Formula, Space group, Functional, Formation enthalpy [eV atom⁻¹]
C4H8N2Se4, #12, vdW-DF, 0.07